Q: What does the study of a molecule's splitting in DFT (r2SCAN, on a path from the gas that only a learned potential relaxed) give for the (01-18) surface of Y2Zr2N3 [R-3m] (remark: on (01−18))?
A: The barrier to splitting gaseous H2 in r2SCAN is 0 eV.

Q: What does r²SCAN give for Zr3Cu4Si2(11-21) [P-62m] (remark: on the Cu side of (11−21), with the saddle 0.41 eV below the gas)?
A: The barrier to splitting gaseous H2 in r2SCAN is 0 eV.

Task: estimate the r²SCAN result for kesterite AgCuZnSnSe4(102) (remark: on the second side of (102), next to Se and Sn).
Answer: barrier to splitting gaseous H2 in r2SCAN 0.507 eV, transition-state energy for splitting H2 in r2SCAN 0.51 eV and energy of H2's fragments side by side in r2SCAN -0.06 eV

Task: estimate the r²SCAN result for La2GeS(10-14) [R-3m] (remark: on (10−14), next to La).
Answer: barrier to splitting gaseous H2 in r2SCAN 0.245 eV, barrier to splitting adsorbed H2 in r2SCAN 0.38 eV and transition-state energy for splitting H2 in r2SCAN 0.25 eV

Task: estimate the r²SCAN result for C40 tantalum digermanide(10-11) (remark: on (10−11), next to Ge and Ta).
Answer: barrier to splitting gaseous H2 in r2SCAN 0.32 eV, transition-state energy for splitting H2 in r2SCAN 0.32 eV and energy of H2's fragments side by side in r2SCAN -0.11 eV

Task: estimate the r²SCAN result for the (110) surface of Ta5Sb4 [I4/m] (remark: on (110), with the saddle 0.02 eV below the gas).
Answer: barrier to splitting gaseous H2 in r2SCAN 0 eV

Task: estimate the r²SCAN result for Sc10Sn3Sb3(0001) [P-62m] (remark: on the Sc side of (0001), with the saddle 0.19 eV below the gas).
Answer: barrier to splitting gaseous H2 in r2SCAN 0 eV

Task: estimate the r²SCAN result for ZrTa2N(001) [P4/nmm] (remark: on (001), next to N and Zr).
Answer: barrier to splitting gaseous H2 in r2SCAN 0.44 eV, barrier to splitting adsorbed H2 in r2SCAN 0.65 eV, transition-state energy for splitting H2 in r2SCAN 0.44 eV and energy of H2's fragments side by side in r2SCAN 0.27 eV

Task: estimate the r²SCAN result for Zr4GaN2(130) [Cmcm] (remark: on (130), with the saddle 0.17 eV below the gas).
Answer: barrier to splitting gaseous H2 in r2SCAN 0 eV

Task: estimate the r²SCAN result for the (102) surface of BeSnP2 [I-42d] (remark: on (102), nearest to P and Sn).
Answer: barrier to splitting gaseous H2 in r2SCAN 0.186 eV and transition-state energy for splitting H2 in r2SCAN 0.19 eV

Q: What does r²SCAN give for low-temperature Mn4Al11(001) (remark: on (001), with the saddle 0.22 eV below the gas)?
A: The barrier to splitting gaseous H2 in r2SCAN is 0 eV.

Task: estimate the the study of a molecule's splitting in DFT (r2SCAN, on a path from the gas that only a learned potential relaxed) result for SmAuGe(10-12) [P63mc] (remark: on the Au side of (10−12)).
Answer: barrier to splitting gaseous H2 in r2SCAN 0 eV